According to PET-OMAD-S (machine-learned potential), Ga4MgAgLa (P4/mmm) (remark: without LO-TO splitting) has a maximum zone-center phonon frequency (no LO-TO splitting) of 219 1/cm.